Cd1 Hg3 S1 Te3 (Pmm2, orthorhombic); r2SCAN+D4; V/N: 32.5 A^3/atom